First-principles data

PBE gives MnCdTe2 (P-3m1, #164) an atomic volume of 26.8 Å3/atom.